DFT results

Within transition-state theory on rev-vdW-DF2//r²SCAN+rVV10, Mo(CO)6 adsorbed on a full inhibitor layer of pivalic acid (bound by tBuCOOH + OH* → C5H9O2* + H2O; 2.8 per nm²), less one molecule per cell, on a-SiO2 with an OH site density of 4.1 sites/nm² (A = 1.45 nm² per cell) (remark: not checked against measurements; one patch of a glass that a learned potential made; the slab has a lower form; with estimated vibrations) is found to have an Arrhenius activation energy for molecular desorption (250 °C) of 0.46 eV, a log10(k_des/s⁻¹) for molecular desorption at 150 °C of 10.9, a log10(k_des/s⁻¹) for molecular desorption at 250 °C of 12.0 and a log10(k_des/s⁻¹) for molecular desorption at 350 °C of 12.7.